Simulation summary

Compound, Symmetry, Case, Functional, Remark, Result
In2CdSe4, "Aem2, #39", -, DFT (PBEsol), doubtful, directional harmonic mean hole mass ⟨1/mh*⟩⁻¹ 0.212 mₑ
HgCdS2, "P3m1, #156", -, PET-OMat-S (machine-learned potential), -, atomic volume 26.6 Å³/atom
CrGe2S3, "Immm, #71", under uniaxial strain of -2.4% in the [001] direction, DFT (PBEsol), -, longest center-to-vertex distance in the Ge coordination polyhedron 2.699 angstrom; average transverse strain 0.762 %
SnCoCuAg, "F-43m, #216", pressurized to 10 GPa, DFT (PBEsol), -, cell parameter a 6.045 angstrom; mass per unit volume 10.50 g/cm³; average distance from each atom to its closest neighbor 2.618 angstrom
Pb5GeS4Se2, "C2/m, #12", -, DFT (PBE), -, atomic volume 26.9 Å³/atom
Ru3TiO8, "P2/m, #10", -3% biaxial strain parallel to (001), SevenNet-l3i5 (machine-learned potential), -, atomic volume 10.6 Å³/atom
CdZnS2, P-4m2, on the lattice of CdZnSe2, DFT (r2SCAN), -, calculated minimum direct energy gap 1.495 eV
Zn3SeTe2, "I-4m2, #119", -, MACE-MPA-0 (machine-learned potential), -, frequency of the lowest Γ-point optical mode (negative values denote imaginary frequencies) 49.06 cm^-1
CdY2S4 thiospinel, -, +1% biaxial strain parallel to (001), DFT (r2SCAN), -, "directional harmonic mean hole mass ⟨1/mh*⟩⁻¹ 0.623 mₑ; E_strained − E_unstrained 1.201 meV/atom; average in-plane normal stress (+ tensile, − compressive) 0.754 GPa"
SnCdO2Se, "P4/mmm, #123", -, PET-OMat-S (machine-learned potential), -, incompressibility 81 GPa
HgCl2, -, two-dimensional (2D) nanosheet, DFT (r2SCAN), -, ionization potential 8.01 eV
Cs6OI4, R-3c, -, PBEsol+D3(BJ), doubtful: it includes the strain energy of another functional's geometry, E_form -1.68 eV atom⁻¹
Zr4C3N, R-3m, +0.8% biaxial strain in the (10-10) plane, DFT (PBE), -, "density of states within about 0.2 eV of the Fermi energy 0.170 states/eV per atom; E_strained − E_unstrained 2.466 meV/atom; average in-plane normal stress (+ tensile, − compressive) 3.925 GPa"
V2GaAgO6, "P4/mmm, #123", -, PET-OMat-S (machine-learned potential), -, atomic volume 11.1 Å³/atom
Na2K2OI2, "I4/mmm, #139", -, BLYP, -, calculated band gap 1.57 eV
Mo2TiHfCN3, "P3m1, #156", under uniaxial strain of +3.6% in the [1-100] direction, revTPSS, -, density of states within about 0.2 eV of the Fermi energy 0.621 states/eV per atom; E_strained − E_unstrained 13.24 meV/atom; uniaxial stress (tension positive) 12.42 GPa